Simulation summary

rhombohedral CsGeCl3 in R3m | DFT-HSE06 | calculated energy band gap 2.3 eV
HgHfF6 in P-6 | r²SCAN+rVV10 | calculated energy band gap 4.2 eV
NdMnZnGe2 in I-4m2 | DFT-r2SCAN (remark: 4f levels left out) | calculated energy band gap 0.0 eV
perovskite YGaO3 in Pnma | DFT-HSE06 | calculated energy band gap 5.8 eV
SiH2Br2 in P21/m | DFT-HSE06 | calculated energy band gap 5.7 eV
CoS in F-43m | DFT-r2SCAN | calculated energy band gap 0.8 eV
Ca5Se4I2 in R3m | DFT-HSE06 | calculated energy band gap 3.2 eV
Li2Hg3O3 in Cm | DFT-r2SCAN | calculated energy band gap 1.9 eV